We ran BEEF-vdW on Hf₃Si₄AsTe [Cmcm] (compare: mixture) and found that its BEEF-vdW formation energy is -0.598 eV per atom, its σ(ΔEf) over the BEEF-vdW ensemble is 0.166 eV per atom, its uncertainty in the energy above the competing-phase mixture is 70 meV/atom and its ensemble probability of stability against decomposition into its competing phases is 48 %.

When Mg₂Ni₃Pt [P6₃/mmc] (compare: mixture) is calculated with BEEF-vdW, the BEEF-vdW formation energy is -0.358 eV per atom, the σ(ΔEf) over the BEEF-vdW ensemble is 0.097 eV per atom, the uncertainty in the energy above the competing-phase mixture is 37 meV/atom and the ensemble probability of stability against decomposition into its competing phases is 19 %.